First-principles data

Task: estimate the r²SCAN result for the (010) surface of TiCuTlTe3 (space group P21/m, no. 11) (3.9 Å thick film).
Answer: E_vac − E_VBM 5.5 eV

Task: estimate the SCAN+rVV10 result for Sn4CdSe5 (space group I4/mmm, no. 139).
Answer: calculated E_g 0.0 eV

Task: estimate the r²SCAN result for Ta incorporated on the Zr sublattice (Ta_Zr) in a sheet of TiZrI4 (sublattice concentration 1/6).
Answer: total spin moment m_s of the cell 1 Bohr magnetons and highest spin magnetic moment among all atomic sites 1.407 Bohr magnetons

Task: estimate the rVV10 result for a neutral Te vacancy (site 7 of 8) in V2WMoTe8 (space group P3m1) (48-atom cell) (remark: doubtful: the moment doesn't fit the electron count, so bands are partly filled on this k-mesh).
Answer: calculated E_LUMO − E_HOMO 0.000 eV

Task: estimate the PBEsol result for Al3PdHf2 (space group P63/mmc, no. 194).
Answer: density of electronic states g(E) within roughly 0.4 eV on either side of the Fermi level 0.793 states/eV per atom

Q: What does LDA give for InTi3S6 (space group P-3m1, no. 164)?
A: The density of electronic states g(E) within roughly 0.4 eV on either side of the Fermi level is 0.410 states/eV per atom.

Q: What does MACE-MPA-0+D3(BJ) (machine-learned potential) give for BiZnMgSbN4 (space group Pc, no. 7) (remark: doubtful: it relaxed to a cell whose proportions differ from the given one's by over 8%)?
A: The transverse elastic wave velocity in the polycrystal is 2.311 km s⁻¹ and the Debye temperature Θ_D from the average sound velocity is 315.5 K.

Task: estimate the r²SCANh result for Cr2K2O7 (space group C2/c, no. 15).
Answer: calculated width of the largest electronic gap close to E_F 3.924 eV and calculated E_LUMO − E_HOMO 3.924 eV

Task: estimate the PBEsol result for a neutral Cd interstitial in Cd5ZnS2Te4 (space group P3m1) (48-atom cell).
Answer: calculated E_LUMO − E_HOMO 0.000 eV

Q: What does SevenNet-l3i5 (machine-learned potential) give for InAgAuPd (space group I-4m2, no. 119)?
A: The cell volume per atom is 18 Å³/atom.

Q: What does LDA give for W incorporated on the Ta sublattice (W_Ta) in NbTaSi3C5 (space group P3m1, no. 156) (sublattice concentration 1/4)?
A: The density of electronic states g(E) within roughly 0.4 eV on either side of the Fermi level is 0.352 states/eV per atom.

Q: What does PBEsol give for Zn3S2Se (space group Cmc21, no. 36)?
A: The lattice constant a is 3.846 Å, the length of lattice vector b is 19.98 Å and the c-axis lattice parameter is 6.315 Å.

Task: estimate the HSE06 result for the (100) surface of GaAg2BO4 (space group I-4, no. 82) (12.1 Å thick film).
Answer: electron affinity 3.9 eV

Q: What does LDA give for Mg incorporated on the Al sublattice (Mg_Al) (site 1 of 3) in Al7NAs6 (space group R3, no. 146) (sublattice concentration 1/21)?
A: The calculated width of the largest electronic gap close to E_F is 1.272 eV and the calculated E_LUMO − E_HOMO is 0.000 eV.

Q: What does LDA give for Sn2In4Ag2Au3Cu (space group Fmm2, no. 42)?
A: The density of electronic states g(E) within roughly 0.4 eV on either side of the Fermi level is 0.341 states/eV per atom and the formation energy referenced to the P-4m2 phases of Au2AgIn2Sn and Cu2AgIn2Sn is -0.396 meV atom⁻¹.

Q: What does r²SCAN give for the (110) surface of Ag4LaBa3 (space group P4/mmm, no. 123) (11.1 Å thick film)?
A: The surface energy γ is 0.5 J m-2.

Task: estimate the PBEsol+D3(BJ) result for SrSbAsO6 (space group P312, no. 149).
Answer: electron band mass 0.41 m0

Q: What does r²SCAN+rVV10 give for Ti2HfSiC4 (space group P3m1, no. 156)?
A: The hole effective mass (harmonic mean over directions) is 1.200 m0.

Task: estimate the LDA result for the (100) surface of CoSrSi (space group P4/nmm, no. 129) (5.8 Å thick film) (remark: doubtful: it includes the strain energy of another functional's geometry).
Answer: surface energy γ 1.2 J m-2

Q: What does HSE06 give for the neutral O vacancy (V_O) (site 1 of 8) in ZnCdGeO4 (space group Cm, no. 8) (28-atom simulation cell)?
A: The calculated width of the largest electronic gap close to E_F is 1.662 eV and the calculated E_LUMO − E_HOMO is 1.662 eV.

Task: estimate the HSE06 result for S substituting for Te in AgCuAl2Te4 (space group I-4) (1 in 16).
Answer: ΔE_sub -0.5 eV

Q: What does PBEsol give for a (111)-cut slab of In2Pd (with a thickness of about 7 Å) (remark: doubtful)?
A: The density of electronic states g(E) within roughly 0.2 eV on either side of the Fermi level is 0.552 states/eV per atom.

Q: What does HSE06 give for the neutral O vacancy (V_O) in PbCoO6At (space group P312, no. 149) (27-atom supercell, elemental reference states) (remark: doubtful: it includes the strain energy of another functional's geometry)?
A: The E_form is 0.9 eV.

Q: What does LDA give for a neutral Te vacancy (site 1 of 6) in HgZnTe2 (space group P1) (24-atom cell, from the pure elements) (remark: doubtful: it includes the strain energy of another functional's geometry)?
A: The E_form is 2.2 eV.